With PET-OMat-S (machine-learned potential), we obtain for TaMg₄O₅ [No. 87] (remark: doubtful: the cell is unstable against strain in DFT) an elastic constant C11 of 216.6 GPa, an elastic constant C12 of 124.7 GPa, an elastic constant C13 of 66.45 GPa, an elastic constant C33 of 206.8 GPa and an elastic constant C44 of 39.36 GPa. Calculations on SnNiAg [No. 129] with MACE-MPA-0 (machine-learned potential) yield an elastic constant C11 of 100.2 GPa, an elastic constant C12 of 46.44 GPa, an elastic constant C13 of 58.93 GPa, an elastic constant C33 of 146.7 GPa and an elastic constant C44 of -8.07 GPa. Calculations on Hf2RhPt3 [P4mm] with MACE-MPA-0 (machine-learned potential) yield an elastic constant C11 of 161.0 GPa, an elastic constant C12 of 161.7 GPa, an elastic constant C13 of 101.5 GPa, an elastic constant C33 of 194.1 GPa and an elastic constant C44 of 41.46 GPa. With PBEsol, we obtain for NaBrF₄ (sodium tetrafluorobromate(III)) [No. 82] an elastic constant C11 of 8.87 GPa, an elastic constant C12 of 5.79 GPa, an elastic constant C13 of 4.28 GPa, an elastic constant C33 of 3.07 GPa and an elastic constant C44 of 0.62 GPa.